{"compound": "Ba2BiFeS5", "space_group": "Pnma", "method": "r2SCAN, corrected for spin-orbit coupling", "E_form [eV atom⁻¹]": -1.40}